Task: estimate the DFT (PBEsol) result for hexagonal close-packed tantalum metal.
Answer: mass per unit volume 16.58 g/cm^3, mean distance to the closest neighbouring atom 2.869 Å, length of lattice vector a 2.869 Å, lattice constant c 5.085 Å and average of the 12 shortest interatomic distances from the Ta site 2.952 Å
As measured, Ta (Im-3m) has a density of 16.6 g/cm³ (bulk).